DD-PBE0 on HSE06 geometries run on monoclinic ZrO2 in P21/c, Ge on Zr's site next to a vacancy of O, charge -1, spin 1/2, on the O site with 3 Zr at a mean 2.09 Å, about C1 symmetry, nucleus: Zr with 6 O at 2.03 to 2.19 Å, 3.5 Å from the atom with the most spin finished: ⁹¹Zr quadrupole coupling constant CQ = -66.8 MHz, spin-up minus spin-down electron count in the atom's Voronoi cell = 0.077 electrons